Computed values

| Crystal | Symmetry | Theory | Formation energy per atom [eV per atom] |
|---|---|---|---|
| pretulite (ScPO₄) | - | rVV10 | -3.03 |
| ordered GaSn₀.₅Ge₀.₅S₃ | Fdd2, No. 43 | DFT-HSE06 | -0.57 |